| crystal | method | distance to the nearest Cu atom (at its lowest site) [Å] | height above the clean surface's outermost atom (at its lowest site) [Å] | Bader charge (at its lowest site) [e] | magnitude of its Hirshfeld spin moment (at its lowest site) [μB] | energy in the hcp hollow less that in the fcc hollow [eV] |
|---|---|---|---|---|---|---|
| single phosphorus atom on the (111) face of copper | r2SCAN+rVV10 | 2.21 | 1.63 | -0.31 | 0.00 | 0.046 |